Calculated properties

Cs2AgAlC6 (space group #38) was studied in r2SCAN, where its E_f equals 0.28 eV atom⁻¹.

Within r2SCAN, Na3ZnMnO5 (space group #4) (remark: the magnetic order is undecided) is found to have a largest atomic magnetic moment of 1.47 μB, a μ_0M_s of 0.00 T and an energy gain of the FM state over the most stable alternative spin configuration of 0.0 meV per magnetic atom.

nickeline (NiAs) (space group P63/mmc) was studied in PBEsol+DMFT at 600 K with a fixed double counting, where its proportion of states on the magnetic ions at the poorer edge of the DMFT band gap, defined as 0 if the gap is absent or set by a broad band equals 0.0 %.

Within r2SCAN, MgSn2F6 (space group P21/c) is found to have a mean atomic volume of 17.4 Å³ per atom.

Within PBE, NbS2 (space group #160) is found to have a net magnetization of 0.00 μ_B/atom.

Within r2SCAN, Sc2MnCo5B2 (space group #127) is found to have a mean atomic volume of 11.2 Å³ per atom.

Within PBE, VCoB8 (space group P2/m) is found to have a net magnetization of 0.00 μ_B/atom.

Ag2Al4Te7 (space group #5) was studied in r2SCAN, where its density equals 4.93 g/cm3, its energy above the convex hull of competing phases equals 3 meV per atom and its cohesive energy equals 3.25 eV atom⁻¹.